Calculated properties

Calculations on the S_Ge-Sn_Ge associate in Ge (germanium) (total magnetic moment 0 μB for q = +2 and 1 μB for q = +1) with DD-r²SCAN + one-dimensional multiphonon theory with HSE06 coupling (remark: other routes probably dominate; such values missed their lab check badly, and real capture can be far faster) yield a direct NMP hole capture cross section, 300 K, charge state +1 of 3.3e-19 cm².
Calculations on the Y_Hf-Zr_Hf associate in polar orthorhombic hafnium(IV) oxide (Pca2_1) (charge 0, spin 1/2, about C1 symmetry, nucleus: Hf with 7 O at 2.03 to 2.25 Å, 2.25 Å from the atom with the most spin) with r²SCAN on HSE06 geometries (remark: the electron may be partly the host's own) yield a spin density integrated over the atom's Voronoi cell of -0.005 electrons.
Calculations on the reaction Ga-O-H* + ZnEt2 → Ga-O-ZnEt* + C2H6 (next cycle's ligand exchange; following O-H* + GaMe3 → O-GaMe2* + CH4 and then O-GaMe2* + H2O → O-GaMe(OH)* + CH4 and then O-GaMe(OH)* + H2O → O-Ga(OH)2* + CH4; the grafted Ga is bonded to one O and one OH of the surface) on OH-terminated α-cristobalite SiO2(101) with 4.9 OH nm⁻² as single silanols (in-plane supercell area of 1.63 nm²) with r²SCAN+rVV10 (remark: the starting surface has a lower form; charges from the smooth valence density) yield a Bader charge QB (reacting O, TS) of -1.25 e, a Bader charge QB (reacting H, TS) of 0.44 e, a Bader charge QB (reacting Zn, TS) of 0.93 e and a Bader charge QB (reacting C, TS) of -0.39 e.
Calculations on atomic H adsorbed on Si-terminated MnP-type RhSi(011) (axes b < a < c) precovered with 10.1 Si per nm² (in-plane cell area 1.58 nm²) with rev-vdW-DF2 (remark: this method missed its lab check on clean surfaces; the surface itself rearranges; the search may have missed a lower arrangement of the layer) yield a H2(g)-referenced formation energy of -0.51 eV and a change in adsorption energy relative to the clean surface (positive = weaker binding) of -0.22 eV.
With r²SCAN+rVV10, we obtain for a gain peak (mostly the C-O stretch of O bonded to C and Ru; the lower in wavenumber of 2 such) in the infrared difference spectrum (after less before, reacting groups only, field normal to the surface, 20 cm-1 line width) of the step W(CO)6 → W(CO)5* + CO* on bare (0001)-oriented Ru (in-plane cell area of 1.0 nm²) (remark: such values missed their lab check in r2SCAN+rVV10; the product may have lower forms) a harmonic frequency ω of 1518 1/cm.
Calculations on the reaction Si-H + HCl → Si-Cl + H2 of one molecule with one Si-H bond in Si-rich hydrogenated amorphous silicon nitride (a-SiN:H, 13 at.% H, Si52N56H16 supercell) (for the bond that gave the lowest TS in the search) with r²SCAN on r²SCAN+rVV10 geometries (remark: barely checked against measurements; the glass is a bond-switching model; probably about 0.2 eV too low, to judge by coupled cluster on molecules; the molecule may have easier ways to react) yield an ETS − E(lowest state of the molecule beside the bond) of 0.57 eV.
With r²SCAN ΔSCF on r²SCAN+rVV10 geometries, we obtain for a surface Zr atom (bonded to 6 O, and to N of the adsorbate; 1.3 Å below the adsorbate-free surface's top heavy atom) beside the adsorbed product of the step O-H* + O-Hf(NEtMe)3* → (O)2Hf(NEtMe)2* + HNEtMe (earlier: Hf(NEtMe)4 binds at O-H and loses NEtMe as HNEtMe) on hydroxyl-covered monoclinic ZrO2(-111) with a bridging OH density of 4.5 × 10¹⁴ cm⁻² (areal coverage of 0.75 per square nanometer) (remark: its lab check passed, but had no case like this; its calibration, in a metal, may not carry over; the product may have lower forms; less sure for a transition metal in a compound) an EB(Zr 3d5/2) (adsorbate-free surface E_vac = 0, calibrated to one experimental line) of 185.99 eV.
With r²SCAN, we obtain for decohesion between adjacent (01-11) planes in rhombohedral Al2O3 (aluminum(III) oxide) (R-3c) (corundum-type structure, a corrugated cut whose sides interlock by 0.44 Å, with O outermost on both sides) (remark: this cut was chosen for its relaxed work, and a flat one may break fewer bonds; on a k-mesh that may miss the band edges) a theoretical band-gap energy at an unrelaxed cleavage opening of 1.4 Å of 3.03 eV, a theoretical band-gap energy at an unrelaxed cleavage opening of 1.9 Å of 2.09 eV, a theoretical band-gap energy at an unrelaxed cleavage opening of 2.6 Å of 1.39 eV and a theoretical band-gap energy at an unrelaxed cleavage opening of 3.6 Å of 1.06 eV.
Calculations on the etch step (*C)3Si• + CF4(g) → (*C)3SiF + CF3(g) (the dangling bond taking F from CF4) on H-terminated 4H-SiC(0001) (one H per surface Si atom) (simulation cell of 0.98 nm²) with HSE06-D3(BJ)//r²SCAN+rVV10 with a CCSD(T) cluster correction (remark: this method missed its lab check on barriers; on the hexagonally stacked one of this polytype's two terraces; semilocal DFT tends to lower or remove radicals' barriers) yield a forward barrier from the adsorbed state of 1.55 eV, a transition-state energy relative to the separated reactants of 1.43 eV and a reverse barrier from the adsorbed products of 2.74 eV.
With PBE0-D3(BJ)//ωB97X-D3(BJ), we obtain for gaseous PdCl2(cod) (name: dichloro(1,5-cyclooctadiene)palladium) (remark: not checked against measurements) an ionization energy without geometry relaxation of 8.79 eV, an IP_ad of 8.38 eV, a vertical first electron affinity of 1.21 eV, an adiabatic electron affinity (rearranged anion) of 1.86 eV and a vertical photodetachment energy of the anion in its rearranged form of 3.19 eV.
Calculations on randomly placed S atoms on Si sites in CoSi2 (Fm-3m) (2.9 per 100 lattice sites, or 4% of the Si sites) with r²SCAN on PBEsol geometries yield a rough proportion of the projected density of states (PDOS) at the Fermi energy due to cobalt of 77 %, a rough proportion of the projected density of states (PDOS) at the Fermi energy due to silicon of 21 % and a rough proportion of the projected density of states (PDOS) at the Fermi energy due to sulfur of 2 %.
Calculations on 4-layer GaS with AbbA BccB CaaC BccB stacking (stacking sequence read from the bottom up, capital letters denote anions) with r²SCAN+rVV10 (remark: not checked against measurements) yield an Eb per interface of 15.56 meV/Å², a ΔV (top vacuum − bottom vacuum) of -10.4 mV and a 2D electric polarization along the upward surface normal of -0.092 pC/m.
Calculations on the Ca_Ga-Fe_Ga associate in monoclinic gallium sesquioxide (charge -1, spin 5/2, on the Ga site with 6 O at a mean 2.00 Å and the Ga site with 6 O at a mean 2.00 Å, about C1 symmetry, nucleus: O with 3 Ga at 1.85 to 2.11 Å and 1 Fe at 2.08 Å, 2.08 Å from the atom with the most spin) with HSE yield an isotropic ¹⁷O hyperfine constant A_iso of -9.72 MHz, a ¹⁷O anisotropic HFCC A_aniso (A∥ = A_iso + 2A_aniso) of -2.95 MHz, a ¹⁷O quadrupole coupling constant of -2.88 MHz, an EFG asymmetry parameter η of 0.44, a spin density integrated over the atom's Voronoi cell of 0.080 electrons and a PAW-sphere s spin population of the atom of 0.006 electrons.
With DD-r²SCAN, we obtain for Al on Si's site next to Pt on Si's site in diamond cubic Si (Fd-3m) (net spin 0 μB at charge +1 and 1 μB at charge 0) (remark: such values missed their lab check) a Franck–Condon shift dFC in charge state +1, from the geometry of charge state 0 of 0.12 eV, a SHR in charge state +1, from the geometry of charge state 0 of 8.8, an accepting-mode phonon energy ħΩ for charge state +1, along the +1/0 configuration coordinate of 14 meV, a Franck–Condon shift dFC in charge state 0, from the geometry of charge state +1 of 0.13 eV, a SHR in charge state 0, from the geometry of charge state +1 of 9.4 and an accepting-mode phonon energy ħΩ for charge state 0, along the +1/0 configuration coordinate of 14 meV.
With HSE06 on r²SCAN geometries, we obtain for an O atom (bonded to 1 Ga and 2 Zn at 1.83 to 1.95 Å) in amorphous Ga-Zn oxide (Ga:Zn = 1:1) (defect-free, quenched sample 3) (remark: such values missed their lab check; a learned potential made the glass) an electric quadrupole coupling constant C_Q of the O-17 nucleus of 6.04 MHz.
With LAK ΔSCF on r²SCAN geometries, we obtain for a Zn atom (neighbours O at 1.94, 1.95, 2.05 and 2.39 Å; H at 1.67 Å; nearest metal Zn at 2.93 Å; 1.67 Å from the defect) at interstitial H (charge -1; as H on metal; nearest metals Zn at 1.7 Å, Ga at 2.0 Å, In at 2.2 Å, In at 2.3 Å and Zn at 2.9 Å) in a-InGaZnO (In:Ga:Zn = 2:3:1) (remark: not checked against measurements; a learned potential made the glass; usually not the lowest form at this charge; without the cell's charged background, about 0.2 eV higher per unit of positive charge) a XPS chemical shift ΔEb of the Zn 2p level relative to its mean in the defect-free film of -0.37 eV.
Calculations on InGaZnO4 (R3m) with W on 4% of the In sites (4.9×10²⁰ cm⁻³) (crystal with Ga and Zn in separate layers, periodic array of neutral dopants, at the undoped r2SCAN lattice, site symmetry 3m, no spin-orbit coupling) with TASK on r²SCAN geometries (remark: the same calculation in HSE06 missed its lab check; dopant states pin the Fermi level, so the carrier count is an estimate) yield an optical effective mass for E ∥ c (pure host, rigid bands, equal electron count) of 0.317 m_e and a conductivity effective mass perpendicular to c (pristine host, rigid-band model, same electron density) of 0.318 m_e.
Calculations on monoclinic P21/c ZrO2 co-doped with Si (3.12%) and Sn (3.12%) on the cation sublattice (cell and ions relaxed to zero stress, single Zr30SiSnO64 SQS cell) with r²SCAN+rVV10 yield a Bader charge of Si (average) of 3.29 e, a Bader charge of Zr (average) of 2.68 e, a Bader charge of Sn (average) of 2.60 e and a Bader charge of O (average) of -1.35 e.
Calculations on CHOH* on Ir(211) at an acac precoverage of 1.6 nm⁻² (1.82 nm² cell, acac: acetylacetonate) with optB88-vdW//rev-vdW-DF2 (remark: the same calculation in rev-vdW-DF2 missed its lab check on clean surfaces; the layer has a lower arrangement that the search missed; the search may have missed a lower arrangement of the layer; the clean surface's cell may differ in width) yield a change in adsorption energy relative to the clean surface (positive = weaker binding) of -0.01 eV.